Computed values

In6Se5S (P3m1)
functional: HSE06+D3(BJ)
calculated max. energy gap near EF: 1.191 eV
calculated highest occupied to lowest unoccupied eigenvalue gap: 1.191 eV

Cu4PdSb (F-43m, cubic), Co substituting for Cu, on 1 of 16 sublattice sites
functional: DFT-r2SCAN
substitution energy E_sub: 0.61 eV

Mo6CaTe6 (P-6, hexagonal), neutral Te monovacancy (site 1 of 2), 26-atom supercell, referenced to the pure elements
functional: DFT-PBEsol
formation enthalpy: 2.51 eV

Ta4C2SbAs (P-6m2, hexagonal), Ge substituting for As, on 1 of 4 sublattice sites
functional: rMS-RPBEl
D(E) averaged from about 0.4 eV below to about 0.4 eV above EF: 0.366 states/eV per atom

AlSb (P42/mnm, tetragonal), neutral Al monovacancy, 32-atom supercell, Al-rich conditions
functional: mBEEF
remark: doubtful: it includes the strain energy of another functional's geometry
formation enthalpy: 3.28 eV

Au2RhBa5 (Pbam, orthorhombic)
functional: HSE12
D(E) averaged from about 0.4 eV below to about 0.4 eV above EF: 0.537 states/eV per atom

VMo3S6Se2 (P-6m2, hexagonal), Sb substituting for Mo (site 2 of 2), on 1 of 9 sublattice sites
functional: rVV10
remark: doubtful: the moment doesn't fit the electron count, so bands are partly filled on this k-mesh
D(E) averaged from about 0.4 eV below to about 0.4 eV above EF: 0.212 states/eV per atom
spin polarization ratio near the Fermi energy: -9.08 %
total magnetic moment per cell: 2.886 Bohr magnetons
largest local spin magnetic moment μ_spin: 0.922 Bohr magnetons

AgAuMn (1 1 0) surface (I4mm, tetragonal), slab thickness = 4.7 Å
functional: DFT-PBEsol
E_surf: 1.20 J/m2

Ni2WTiSi2 (0 1 0) surface (P21/m, monoclinic), slab thickness = 3.6 Å
functional: PET-OMat-S (machine-learned potential)
E_surf: 2.31 J/m2

TaNb8, (100) film, about 10 Å thick, with V for the outermost Nb
functional: DFT-HSE06
D(E) averaged from about 0.2 eV below to about 0.2 eV above EF: 0.681 states/eV per atom

PtKF6 (11-20) surface (R-3, rhombohedral), slab thickness = 7.4 Å
functional: DFT (LDA)
D(E) averaged from about 0.2 eV below to about 0.2 eV above EF: 1.438 states/eV per atom

CaRa2SeO6 (Fm-3m, cubic)
functional: DFT-PBEsol
remark: doubtful
mh* (harmonic average over directions): 2.155 m0